When Ge migration by the vacancy mechanism in IrSi [Pnma] (on Si's site, paired with a vacancy of Si, axes b < a < c) is calculated with r2SCAN, the QTAIM charge of Ge in the ground-state configuration is 0.54 e, the Ge magnetic moment in the lowest-energy configuration is 0 μ_B, the relaxation volume Ω<sub>rel</sub> of the lowest-energy state is -2.2 Å3, the shortest Ge-Ir distance in the lowest-energy state is 2.48 Å and the shortest Ge-Si distance in the lowest-energy state is 2.67 Å.
When Ge diffusion via vacancies in hexagonal AlCTi<sub>2</sub> [P6<sub>3</sub>/mmc] (on the Al sublattice, in a pair with one Al vacancy) is calculated with r2SCAN, the Bader atomic charge of germanium in the transition-state configuration is -1.39 e, the μ(Ge) at the transition state is 0 μ_B, the relaxation volume at the saddle point is -0.8 Å3, the minimum Ge-Ti distance at the transition state is 2.85 Å and the minimum Ge-Al distance at the transition state is 3.10 Å.
We ran r²SCAN on r²SCAN+rVV10 geometries on a surface Ge atom (bonded to 3 Ge, and to C of the adsorbate; 0.4 Å below the adsorbate-free surface's top heavy atom) beside reacted AlEt3 (split into C4H10Al (on Ge) and C2H5 (on Ge)) on bare Ge(100), with buckled dimers (p(2×2)) (coverage 0.78 per nm²) (remark: other products may be lower) and found that its Bader charge on Ge in the ground state is 0.38 e and its QTAIM charge of Ge in the presence of the core hole, including the hole's charge is 0.05 e.
We ran r2SCAN on Ge on Y's site next to Ge on Y's site in cubic Y2O3 [Ia-3] (charge +2, on the Y site with 6 O at 2.25 to 2.33 Å, atom: Ge with 4 O at 1.79 to 1.82 Å, part of the defect) and found that its ground-state Bader charge of Ge is 2.40 e.
When Ge<sub>Rh</sub> in orthorhombic rhodium silicide [Pnma] is calculated with r2SCAN, the q<sub>Bader</sub>(Ge) is 0.04 e, the local magnetic moment on Ge is 0 μ_B, the relaxation volume is 5.3 Å3, the d<sub>min</sub>(Ge-Si) is 2.53 Å and the d<sub>min</sub>(Ge-Rh) is 2.75 Å.
When a Ge atom (in GeH; bonded to H, and to 4 Ta of the surface) of reacted GeH4 (split into GeH (on Ta) and 3 × H (on Ta)) on bare Ta(110) (coverage 0.81 per nm²) is calculated with r²SCAN on r²SCAN+rVV10 geometries (remark: other products may be lower), the Bader charge on Ge in the ground state is -0.44 e, the QTAIM charge of Ge in the presence of the core hole, including the hole's charge is -0.63 e and the screening electrons gained by the adsorbate with the core hole (Bader count, which overstates charge transfer) is 1.11.
When Ge diffusion via vacancies in cubic AlIr [Pm-3m] (on the Al sublattice, in a pair with one Al vacancy) is calculated with r2SCAN, the QTAIM charge of Ge in the ground-state configuration is 0.69 e, the Ge magnetic moment in the lowest-energy configuration is 0 μ_B, the relaxation volume Ω<sub>rel</sub> of the lowest-energy state is -5.6 Å3, the shortest Ge-Ir distance in the lowest-energy state is 2.53 Å and the shortest Ge-Al distance in the lowest-energy state is 3.02 Å.
When F on O's site next to a vacancy of O in α-quartz GeO2 [P3121] (charge -1, atom: Ge with 3 O at 1.78 to 1.79 Å and 1 Ge at 2.48 Å, 1.5 Å from the defect) is calculated with r2SCAN (remark: the vacancy's electrons may be shared out unevenly), the ground-state Bader charge of Ge is 1.84 e and the Δq<sub>Bader</sub>(Ge) relative to the pristine bulk is -0.68 e.